Pb single atom + V_Se(top) in free-standing 1H-WSe2 monolayer by rev-vdW-DF2 on r²SCAN+rVV10 geometries (remark: not checked against measurements) → barrier to pass through the sheet from where it lands (from above) 6.99 eV, barrier to pass through the sheet from where it lands (from below) 5.03 eV
single Ag atom on S-deficient freestanding monolayer 1T-PtS2, with a closest pair of S atoms removed from the top and bottom surfaces by RPBE on r²SCAN+rVV10 geometries (remark: not checked against measurements; the empty opening is metastable) → barrier to pass through the sheet from where it lands 1.77 eV
single Cr atom on freestanding GaSe monolayer with one Se vacancy in the top Se layer by HSE06+rVV10 on r²SCAN+rVV10 geometries (remark: not checked against measurements; a trap on the path costs more to leave; from below, a trap on the path costs more to leave; the highest hop lies on one face, not in the crossing; leaving the opening costs more) → barrier to pass through the sheet from where it lands (from above) 1.25 eV, barrier to pass through the sheet from where it lands (from below) 0.46 eV
one Cu atom on defect-free freestanding single-layer GaS by HSE06+rVV10 on r²SCAN+rVV10 geometries (remark: not checked against measurements; may not be converged) → barrier to pass through the sheet from where it lands 0.53 eV, barrier to pass through the sheet from its deepest site 0.96 eV
one silver atom on an unsupported 1H-MoS2 monolayer with two neighbouring columns of sulfur removed by HSE06+rVV10 on r²SCAN+rVV10 geometries (remark: not checked against measurements) → barrier to pass through the sheet from where it lands 2.74 eV
single Li atom on Se-deficient freestanding monolayer 1T-HfSe2, with a closest pair of Se atoms removed from the top and bottom surfaces by r²SCAN+rVV10 (remark: not checked against measurements; the empty opening is metastable) → barrier to pass through the sheet from where it lands 1.31 eV
single cobalt adatom on a suspended pristine graphene membrane by HSE06+rVV10 on r²SCAN+rVV10 geometries (remark: not checked against measurements; assumes that the spin changes freely) → barrier to pass through the sheet from where it lands 8.92 eV
Au single atom + V_Se(top) in free-standing 1H-WSe2 monolayer by r²SCAN+rVV10 (remark: not checked against measurements) → barrier to pass through the sheet from where it lands (from above) 5.67 eV, barrier to pass through the sheet from where it lands (from below) 3.43 eV
one Br atom on free-standing pristine monolayer h-BN by r²SCAN+rVV10 (remark: r2SCAN+rVV10 missed the one such barrier measured; bonds of the sheet break open; the atom probably desorbs more easily than it passes) → barrier to pass through the sheet from where it lands 10.59 eV
one Ti atom on freestanding single-layer h-BN with an isolated N monovacancy by r²SCAN+rVV10 (remark: not checked against measurements; a trap on the path costs more to leave) → barrier to pass through the sheet from where it lands (from above) 1.81 eV, barrier to pass through the sheet from where it lands (from below) 1.81 eV
one nickel atom on an unsupported, defect-free monolayer of 1T-ZrS2 by r²SCAN+rVV10 (remark: not checked against measurements) → barrier to pass through the sheet from where it lands 2.54 eV
one In atom on free-standing monolayer 1H-WSe2 with O in place of one Se of the upper face by RPBE on r²SCAN+rVV10 geometries (remark: not checked against measurements) → barrier to pass through the sheet from where it lands (from above) 5.96 eV, barrier to pass through the sheet from where it lands (from below) 5.70 eV
Y single atom + V_Se(top) in free-standing 1H-MoSe2 monolayer by r²SCAN+rVV10 (remark: not checked against measurements) → barrier to pass through the sheet from where it lands (from above) 4.98 eV, barrier to pass through the sheet from where it lands (from below) 2.03 eV
single Mg atom on freestanding 1T-HfS2 monolayer with one S vacancy in the top S layer by r²SCAN+rVV10 (remark: not checked against measurements; may not be converged; assumes that the spin changes freely) → barrier to pass through the sheet from where it lands (from above) 3.22 eV, barrier to pass through the sheet from where it lands (from below) 2.39 eV
one rhodium atom on an unsupported 1H-MoTe2 monolayer with a pair of tellurium vacancies stacked directly above one another in the two faces by HSE06+rVV10 on r²SCAN+rVV10 geometries (remark: not checked against measurements; a trap on the path costs more to leave; leaving the opening costs more) → barrier to pass through the sheet from where it lands 0.30 eV
single Au adatom on suspended single-layer 1H-MoS2 in which one vertical S pair is replaced by O by rev-vdW-DF2 on r²SCAN+rVV10 geometries (remark: not checked against measurements) → barrier to pass through the sheet from where it lands 5.57 eV